Computed values

r²SCAN predicts that ZnAgCaSi2 (space group I-4m2) (+1.5% (001) biaxial strain) has a theoretical band gap of 0.00 eV. M08-HX predicts that Cd3BeSe4 (space group P-43m) has a theoretical band gap of 4.32 eV. HISS gives Au2MgGeO4 (space group I-4) (same cell size and shape as MgAg2GeO4) (remark: doubtful) a theoretical band gap of 1.08 eV. LDA predicts that TiPdNiSn (space group F-43m) has a theoretical band gap of 0.00 eV. LDA gives IrPS (space group P213) a theoretical band gap of 1.70 eV. GW (G0W0@HSE06) gives Li3NaB2F10 (space group C2/m) a theoretical band gap of 12.58 eV. WC gives Si2SnGe (space group Cc) a theoretical band gap of 0.36 eV. AM05+SOC gives MgCa2Ba (space group Fm-3m) a theoretical band gap of 0.00 eV. HSE03 predicts that Cu4CdMgO6 (space group Pmm2) (remark: doubtful: a missing or small moment may come from starting with too little spin, or none) has a theoretical band gap of 0.00 eV. HSE03 gives TiPd2In (space group Fm-3m) a theoretical band gap of 0.00 eV. AM05 gives LiTlS (space group P3m1) (remark: doubtful: the k-points may have missed a band edge, or a crossing of bands) a theoretical band gap of 1.41 eV. HSE gives PtTiZr (space group I4mm) a theoretical band gap of 0.00 eV. Experiment gives Ag2ZnSiS4 (monoclinic, Pc) a band gap of 3.28 eV (direct). HSE predicts that Ag2ZnSiS4 (space group I-4) has a theoretical band gap of 2.82 eV. HSE predicts that Y2La2Ba3O9 (space group R3) has a theoretical band gap of 4.47 eV. GW (G0W0@HSE06) gives AlBN2 (space group Pc) (+0.5% uniaxial strain parallel to [001]) a theoretical band gap of 4.42 eV. DD-RSH-CAM predicts that Au2BaO2 (space group I41/amd) has a theoretical band gap of 3.32 eV. In experiments on SiSe2 (phase not stated), the band gap is 2.4 eV. HSE06+D3(BJ) predicts that orthorhombic SiSe2 (space group Ibam) has a theoretical band gap of 2.67 eV. HSEsol predicts that AuPtRhSc (space group Pmmm) has a theoretical band gap of 0.00 eV. revPBE0 predicts that InGaAl4P6 (space group P3m1) (-1% biaxial strain in the (0001) plane) has a theoretical band gap of 2.41 eV. HSE predicts that Cd6SeTe5 (space group R3) has a theoretical band gap of 1.45 eV. HISS gives SnZnNa2STe3 (space group Cm) a theoretical band gap of 1.20 eV. PBEsol+D3(BJ) predicts that Ga2Mg2Se5 (space group P-3m1) (same cell size and shape as Mg2Al2Se5) has a theoretical band gap of 0.46 eV. optB88-vdW gives CO2 (space group C2) (-2% biaxial strain in the (001) plane) a theoretical band gap of 7.56 eV. LDA gives NiPdTe4 (space group P2/m) (+6.75% shear deformation between [001] and [010]) a theoretical band gap of 0.00 eV.